| Crystal | Symmetry | System | Theory | Remark | Result |
|---|---|---|---|---|---|
| β-Ga$_2$O$_3$ | C2/m, #12 | substitutional Be on the Ga site neighboring substitutional Al on the Ga site, charge +1, spin 1, on the Ga site with 4 O at a mean 1.84 Å and the Ga site with 6 O at a mean 2.00 Å, about C1 symmetry, nucleus: O with 1 Be at 1.80 Å and 2 Ga at 2.16 to 2.18 Å, with the most spin | r2SCAN on HSE06 geometries | - | ¹⁷O nuclear quadrupole coupling e²Qq/h -12.4 MHz; net spin within the atom's Voronoi cell 0.857 electrons |
| electrode reaction [Ni(HO$_2$)(H$_2$O)$_5$]²⁺ + e⁻ → [Ni(HO$_2$)(H$_2$O)$_5$]⁺ (aq) | - | ligand, in any protonation state: peroxide | r2SCAN-D4/SMD//B3LYP-D4 with no outer waters and a literature proton hydration energy | the same calculation in ωB97M-V/SMD missed its lab check; the method's mean absolute error on like measurements is 0.26 V; a ligand is largely a radical, so the oxidation state is only formal | standard electrode potential relative to the standard hydrogen electrode (SHE) 0.89 V |
| vapor-phase reaction of the amidinate Rh(Me-amd)(CO)$_2$ with HBr yielding RhH(Me-amd)Br(CO)$_2$ | - | Me-amd: N,N'-dimethylacetamidinate | r2SCAN-D4//ωB97X-D3(BJ) | the same calculation in ωB97M-V missed its lab check on transition metals' reaction enthalpies; the path may end in a higher isomer of the product | molar reaction enthalpy Δ$_r$H at T = 298 K -54.0 kJ/mol |
| the reaction CH3CH(CH3)OH* → CH3CH(CH3)O* + H* on Mo(110) precovered with 10.7 O per nm² | - | 1.12 nm² cell | harmonic transition-state theory on RPBE//rev-vdW-DF2 | the layer has a lower arrangement that the search missed; any barrier to entering the layer is left out; may be too fast, as any rise to the separated fragments isn't counted | log10 of the unblocked reaction probability per gas-surface encounter at 300 °C (no blocking by the layer) -8.0 |
| polar o-HfO$_2$ co-doped on the cation sublattice with Sr (3.12%) and Mo (3.12%) | - | relaxed lattice parameters and positions (zero stress), one Hf$_{30}$SrMoO$_{64}$ SQS, no configurational averaging | r²SCAN | - | average low-frequency dielectric constant at constant strain 23.7; static dielectric constant along the long a axis at fixed strain 20.5; ε$_{22}$^S (static) 25.6; static dielectric constant along the polar c axis at fixed strain 24.9 |
| FE KNbO$_3$ (tetragonal, P4mm, (001) orientation) between the Ru-terminated faces of two RuAl(001) electrodes shorted together | - | 16 cation planes thick, NbO$_2$ bottom and KO top terminations, RuAl electrodes in the CsCl structure coherently strained to the film, atomically sharp monodomain model | PBEsol with a finer k-mesh on r2SCAN+rVV10 geometries | not checked against measurements; the electrode is strained by up to 5.8% | energy difference between polarization states (up minus down) 0.10 J m-2 |
| intermediate of the gas-phase protolysis Pt(CH3)3Cp + HI → Pt(CH3)2CpI + CH4 | - | spin singlet, having only the reactant's Pt-C and the product's H-C among the reacting bonds | ωB97X-D3(BJ) | - | entropy with respect to the infinitely separated reactants (298 K, 1 bar) -143.5 J/(mol K); length of the extra platinum-hydrogen bond connecting the two reaction partners 1.89 Å; MBO of the extra Pt–H bond between the two reactants 0.20; Hirshfeld charge of the first reactant fragment 0.65 e |
| MoSi$_2$ | I4/mmm, #139 | substitutional Ga on the Mo site, chemical-potential range limited by precipitation of the pure elements or by vacancies forming spontaneously, without other compounds as competing phases | optB86b-vdW on r2SCAN geometries | not checked against measurements; may not be converged with the cell's size | Ga impurity formation energy in the Mo-rich limit, referenced to bulk Ga 4.38 eV; Ga impurity formation energy in the Si-rich limit, referenced to bulk Ga 3.01 eV |
| C | Fd$\bar{3}$m, #227 | Si-vacancy complex, charge +1, spin 1/2, about C2h symmetry, nucleus: C with 4 C at 1.54 to 1.56 Å, 2.49 Å from the atom with the most spin, mean of 2 alike | DD-PBE0 on HSE06 geometries | - | isotropic HFCC for ¹³C 6.44 MHz; ¹³C anisotropic hyperfine parameter b (A∥ = a + 2b) 2.19 MHz; net spin within the atom's Voronoi cell 0.014 electrons |
| the reaction Co(CH2CHCH2)(CO)3* → Co(CH2CHCH2)(CO)2* + CO* on Co/Si-terminated CoSi(100) precovered with 20.5 Co per nm² | - | 1.56 nm² cell | r2SCAN+rVV10//rev-vdW-DF2 | the same calculation in rev-vdW-DF2 missed its lab check on clean surfaces' barriers; the energy of spin polarization is rev-vdW-DF2's; an adsorbed state may be short-lived; it may split as it lands; the barrier may be far too high, as the top wasn't joined to the reactant; no saddle, as the path falls straight to the products; the slab's lower magnetic state isn't used | energy of the highest point on the proposed path relative to the adsorbed reactant 0.43 eV |
| the reaction SiH2Cl2* → SiH2Cl* + Cl* on Si-terminated PtSi(011) (axes b < a < c) precovered with 6.3 Cl per nm² | - | 1.58 nm² cell | harmonic transition-state theory on r2SCAN+rVV10//rev-vdW-DF2 | the same calculation in rev-vdW-DF2 missed its lab check on clean surfaces' barriers; the surface itself rearranges; the barrier may be too high, as the path starts above the reactants' lowest state; the layer rearranges into a higher form than its reference, and a lower one may exist | log10 of the rate constant of the forward reaction in s⁻¹ at 200 °C -13.1; log10 of the rate constant of the forward reaction in s⁻¹ at 300 °C -8.8; log10 of the rate constant of the forward reaction in s⁻¹ at 400 °C -5.8 |
| 4H-SiC | P6$_3$mc, #186 | substitutional Sc on the Si site neighboring substitutional Sc on the Si site, both defects at cubic (k) sites of the Si sublattice, net magnetic moment 0 μB at q = 0 and 1 μB at q = -1, not the lowest-energy form but a metastable one at q = -1 | HISS | the spin is unsure; may be a broken-symmetry spin state; this method missed its lab check | E(−/0) - E$_{VBM}$ 0.77 eV; E$_{CBM}$ - E(−/0) 2.91 eV |